Calculated properties

Task: estimate the HSE12s result for the (100) surface of Rb2CrCl4 in I4/mmm (9.9 Å film).
Answer: magnetic moment 0.57 μB/atom

Q: What does rVV10 give for orthorhombic ZrFe4SiGe in Cmmm?
A: The magnetic moment is 0.47 μB/atom.

Q: What does LDA give for rhombohedral FeSnPb2O6 in R3 (remark: doubtful: it relaxed to a cell whose proportions differ from the given one's by over 8%)?
A: The magnetic moment is 0.20 μB/atom.

Q: What does HSE06 give for a (001)-oriented surface of cubic NaRhF6 in Fm-3m (thickness t = 8.3 Å)?
A: The magnetic moment is 0.25 μB/atom.

Task: estimate the LDA result for a 2D sheet of monoclinic NbFe2Te3 in P2_1/m (1-layer slab).
Answer: magnetic moment 0.74 μB/atom

Q: What does r2SCAN give for the (10-10) surface of UNi2 in P63/mmc (4.2 Å film)?
A: The magnetic moment is 0.86 μB/atom.

Task: estimate the PBEsol result for a (100) thin film of CaCo4As2 (approximately 14 Å thick, indexed in the unit cell of the ordered structure) (remark: doubtful).
Answer: magnetic moment 0.28 μB/atom

Task: estimate the r2SCAN result for rhombohedral Ti6Zn7 in R-3m.
Answer: magnetic moment 0.28 μB/atom

Q: What does r2SCAN give for cubic Cs2MnBr6 in Fm-3m?
A: The magnetic moment is 0.33 μB/atom.

Task: estimate the HSE06 result for trigonal Mn3Rh2Pt in P-3m1.
Answer: magnetic moment 2.38 μB/atom

Task: estimate the HSE06 result for a (10-10)-oriented surface of trigonal Ag2CrO2 in P-3m1 (thickness t = 5.0 Å).
Answer: magnetic moment 0.56 μB/atom

Task: estimate the HISS result for a (100)-oriented surface of orthorhombic NiSeO3 in Pnma (thickness t = 11.7 Å) (remark: not the ground state).
Answer: magnetic moment 0.40 μB/atom

Task: estimate the r2SCAN result for GdAl2Si2 in P-3m1.
Answer: magnetic moment 1.43 μB/atom

Q: What does HSE12 give for a (11-20)-oriented surface of rhombohedral Tl2MnSnCl6 in R-3 (thickness t = 3.7 Å) (remark: not the ground state)?
A: The magnetic moment is 0.50 μB/atom.

Q: What does HSE06 give for a (001)-oriented surface of cubic HoB12 in Fm-3m (thickness t = 3.7 Å)?
A: The magnetic moment is 0.39 μB/atom.

Task: estimate the PBEsol result for a (001)-oriented surface of monoclinic CoCu2 in P2/m (thickness t = 12.3 Å).
Answer: magnetic moment 0.53 μB/atom